First-principles data

r²SCAN+rVV10 gives a C atom (bonded to 3 H and C, and to Ru of the surface) of intact adsorbed acetylacetone (enol) on pristine ruthenium (0001) substrate (coverage 0.99 per nm²) a shortest bond length C-H of 1.09 Å, a longest bond length C-H of 1.19 Å, a bond length C-C of 1.48 Å, a bond length C-Ru (to the surface) of 2.46 Å and a height above the adsorbate-free surface's top heavy atom of 2.5 Å.
r²SCAN+rVV10//rev-vdW-DF2 predicts that C$_{2}$H$_{6}$ adsorbed on the (131) surface of C54-phase TiSi$_{2}$ with mixed Si/Ti termination (lattice parameters a < b < c) (remark: the same calculation in rev-vdW-DF2 missed its lab check on binding energies) has a harmonic free energy of adsorption at 10 Pa (200 °C) of 0.41 eV, a harmonic free energy of adsorption at 10 Pa (300 °C) of 0.62 eV and a harmonic free energy of adsorption at 10 Pa (400 °C) of 0.83 eV.
r²SCAN with semicore states gives a Zn atom (bonded to 4 O at 1.90 to 2.10 Å) in amorphous InGaZnO4 (defect-free, quenched sample 3) (remark: such values missed their lab check; a learned potential made the glass) a quadrupole coupling C_Q of ⁶⁷Zn of -21.6 MHz.
B2GP-PLYP-D3(BJ)//ωB97X-D3(BJ) predicts that the electron-attachment-induced cleavage of vapor-phase SbFCl$_{2}$ into neutral SbCl$_{2}$ and the atomic fluorine anion (remark: not checked against measurements) has a thermochemical threshold energy at 0 K of 1.24 eV.
r²SCAN+rVV10 predicts that a rearranged m-HfO$_{2}$(001) slab with HBr adsorbed on the bare surface at an areal density of 5.7 nm⁻² (1.05 nm² cell) (remark: a rebuilt layer, which a real surface needn't reach; from a provisional projection) has a mean H-O ICOHP (added H bonded to 1 O) of -9.04 eV and a mean H-O bond order ICOBI (added H bonded to 1 O) of 0.75.
rev-vdW-DF2 gives the reaction Zn(C2H5)2F* + MoO2F* → MoO2(C2H5)F* + Zn(C2H5)F* on Mo(110) (remark: this method puts whole depositions too far uphill; a bond is so stretched that an adsorbate may be little more than its pieces) a reaction energy (each species adsorbed separately) of -0.12 eV.
r²SCAN+rVV10 predicts that a reorganized amorphous SiO$_{2}$ surface with free OH sites after HF adsorption to a coverage of 2.8 nm⁻² (1.45 nm² cell) (remark: a rebuilt layer, which a real surface needn't reach; from a provisional projection; one patch of a glass that a learned potential made) has a mean F-Si ICOHP (added F bonded to 1 Si) of -9.01 eV and a mean F-Si bond order ICOBI (added F bonded to 1 Si) of 0.67.
transition-state theory on ωB97M(2)//PBE0-D3(BJ) predicts that the gas-phase reaction MoCp(allyl)(CO)2 + H2 → MoCpH(CO)2 + propene (remark: not checked against measurements; oxidative addition wasn't searched) has a log10 of the rate per molecule in s⁻¹ under 100 Pa of the co-reactant (200 °C) of -20.3, a log10 of the rate per molecule in s⁻¹ under 100 Pa of the co-reactant (300 °C) of -16.0 and a log10 of the rate per molecule in s⁻¹ under 100 Pa of the co-reactant (400 °C) of -13.0.
B2GP-PLYP-D3(BJ)//ωB97X-D3(BJ) predicts that the gas-phase dissociation Ru(MeCp) → Ru + MeCp (remark: not checked against measurements; an atom's spin-orbit lowering may be too small) has a bond dissociation energy at 0 K of 3.41 eV.
r²SCAN+rVV10 gives wurtzite ZnO with Mg on 33.3% of the cation sites ((0001) film at -2% biaxial strain, one quasi-random Zn32Mg16O48 cell, lowest unconstrained path found for polarization reversal in 48 formula units) a volume per cation site (at the transition state) of 23.48 Å³, a c/a ratio (at the transition state) of 1.696 and a theoretical band gap (at the transition state) of 1.97 eV.
r²SCAN+rVV10 predicts that Si0.5Ge0.5(100), with OH on each dimer's Si and H on its Ge, on alternate sides of the row, after replacing 1.6 OH per nm² by Cl (1.23 nm² cell) (remark: one random arrangement of the alloy) has a number of broken back bonds in the cell of 0.0.
r²SCAN+rVV10 predicts that Ni-doped tetragonal (P42/nmc) Hf$_{0.5}$Zr$_{0.5}$O$_{2}$ with Ni on 9.38% of cation sites and compensating vacancies on 4.69% of O sites (stress-free, one quasi-random Zr15Hf14Ni3O61 cell) (remark: this method missed its lab check; the tetragonal cell is distorted, and is tetragonal only on average) has a mean static permittivity (at fixed strain) of 31.0, a lowest principal static permittivity (at fixed strain) of 20.2, a middle principal static permittivity (at fixed strain) of 30.8 and a highest principal static permittivity (at fixed strain) of 41.8.
optB88-vdW//rev-vdW-DF2 predicts that the reaction HCOOH* → HCOO* + H* on Ir(211) (remark: not checked against measurements) has a reaction energy (each species adsorbed separately) of -1.18 eV.
DFT-PBEsol predicts that a Cu substitutional on Al ($\mathrm{Cu_{Al}}$) in Al$_{3}$Ru$_{2}$ (I4/mmm) (the 4e Al site) (remark: not checked against measurements) has a formation energy relative to that of Cu's most stable site (extreme Ru-rich limit, where a native defect costs no energy) of 0.00 eV, a formation energy relative to that of Cu's most stable site (extreme Al-rich limit, where a native defect costs no energy) of 1.96 eV and a formation energy relative to that of Cu's most stable site (chemical potentials midway between their two extremes) of 0.14 eV.
r²SCAN-D4/SMD//B3LYP-D4 with no outer waters gives the aqueous conversion of [Ti(C4H3O6)(OH)3(H2O)]²⁻ (distorted octahedral, singlet, ligand bound by 1 alcohol O and 1 carboxyl O, protonated at alcohol O) to [Ti(C4H3O6)(OH)3]²⁻ (octahedral, singlet, ligand bound by 1 alcohol O and 2 carboxyl O, protonated at alcohol O) (balanced by liquid water; ligand, in any protonation state: L-tartrate) (remark: not checked against measurements) a standard Gibbs energy change at 25 °C of -10.8 kJ/mol.
PBE0-D3(BJ)/SMD//B3LYP-D4 gives aqueous-phase scission of the germanium–tin bond in GeH$_{3}$-SnH$_{3}$ (a molecular model for GeSn) by the OH⁻ ion (3 further explicit waters, etchant at 1 mol/L, direct path with no adduct) (remark: this method missed its lab check) a Gibbs energy barrier at 25 °C (largest rise from the reactants or any minimum reached first) of 102.6 kJ/mol and a log10 of the Eyring rate per bond in s⁻¹ (25 °C, 1 mol/L of etchant) of -5.2.
harmonic transition-state theory on RPBE//rev-vdW-DF2 gives the reaction Mo(N(CH3)2)2(NH3)* → Mo(HN(CH3)2)(N(CH3)2)(NH2)* on Mo/N-terminated β-Mo2N(001) (remark: close to its periodic image, so may depend on the cell's size; further bonds break past the saddle) a log10 of the forward rate constant in s⁻¹ (200 °C) of 0.2, a log10 of the forward rate constant in s⁻¹ (300 °C) of 2.4, a log10 of the forward rate constant in s⁻¹ (400 °C) of 3.9 and a log10 of the backward rate constant in s⁻¹ (300 °C) of 0.0.
r²SCAN+rVV10 on r²SCAN geometries predicts that an extra Mg atom in hydrogenated amorphous silicon carbide (SiC:H) with 42% H (charge 0, mean over cells) (remark: not checked against measurements; the glass is a bond-switching model) has a barrier to migrate 10 Å from its lowest site of 2.43 eV.
r²SCAN+rVV10 predicts that a CoSi$_{2}$(110)/Pca2_1-Hf$_{0.5}$Zr$_{0.5}$O$_{2}$(001)/CoSi$_{2}$(110) heterostructure under short-circuit boundary conditions (8 cation planes thick, ordered alloy, fluorite-type CoSi2 strained to fit the film, abrupt single-domain model, polarization counted from cubic fluorite, planes counted from the interface that the polarization points away from) (remark: not checked against measurements) has a mean cation Bader charge in cation plane 7 of 2.66 e and a mean cation Bader charge in cation plane 8 of 2.38 e.
scalar-relativistic Hartree-Fock predicts that an isolated pair of neutral Si and Sn atoms (lowest electronic state found, relative to the separate atoms) (remark: not checked against measurements) has an interaction energy (1.3 Å apart) of 33.90 eV, an interaction energy (1.4 Å apart) of 23.25 eV, an interaction energy (1.5 Å apart) of 15.88 eV, an interaction energy (1.6 Å apart) of 10.68 eV, an interaction energy (1.8 Å apart) of 4.429 eV and an interaction energy (2 Å apart) of 1.004 eV.
ωB97M-V//ωB97X-D3(BJ) predicts that gaseous Al(O2CH) (name: (formato)aluminium) has a change in the cation's energy on relaxing from the neutral's geometry of -0.32 eV.
HSE06 on r²SCAN+rVV10 geometries gives tetragonal (P42/nmc) HfO2 with Sc on 6.25% of the cation sites and Nb on 6.25% of the cation sites (stress-free, one quasi-random Hf28Sc2Nb2O64 cell) (remark: not checked against measurements) a theoretical band gap (counting any defect levels) of 4.89 eV.
rev-vdW-DF2 predicts that WO(C$_{2}$H$_{4}$)F$_{3}$* on W(110) (remark: this method missed its lab check) has a formation energy (against W(s), CH4(g), HF(g), H2O(g) and H2(g)) of -3.25 eV.
CCSD(T)//ωB97X-D3(BJ) gives the gas-phase ion-pair formation e⁻ + 4-NCC6H4NH2 → C6H6N⁺ (SMILES Nc1cc[c]cc1) + CN⁻ + e⁻ (parent molecule: 4-aminobenzonitrile) (remark: not checked against measurements) a thermochemical threshold energy at 0 K of 9.70 eV.